DFT results

Calculations on the La-Pt-Pd compound La<sub>2</sub>Pt<sub>3</sub>Pd<sub>4</sub> (Fmmm) with r2SCAN meta-GGA yield a unit-cell parameter a of 5.293 angstrom, a length of lattice vector b of 9.330 angstrom, a c-axis length of 13.78 angstrom, a crystallographic density D<sub>x</sub> of 12.57 g/cm^3 and an average distance from each atom to its closest neighbor of 2.759 angstrom.